Computed values

hexagonal Th3PaSb5 (space group P63/mcm) / r²SCAN+rVV10 / volume 28 Å³/atom
cubic GeH4 (space group I-43m) / r²SCAN+D4 / volume 15 Å³/atom
orthorhombic RbOH (space group Cmc21) / r²SCAN+rVV10 / formation energy -1.5 eV/atom [lab value: RbOH (P21/m): formation enthalpy -418.2 kJ/mol, or -1.445 eV/atom (298.15 K)]
cubic CsPaO3 (space group Fd-3m) / hybrid DFT (HSE06) / calculated band gap 4.2 eV